Crystal, Symmetry, Case, Theory, r²SCAN adsorption energy of H2O [eV], r²SCAN adsorption energy of NH3 [eV], ΔE_ad(H2O) − ΔE_ad(NH3) from DFT with r²SCAN [eV]
LiAg14In, "I4/mmm, no. 139", "(111)-oriented surface, slab: large", r²SCAN, -0.65, -0.78, 0.126
CeCu2Ge2, I4/mmm, (103) surface, r²SCAN, -0.71, -0.88, 0.17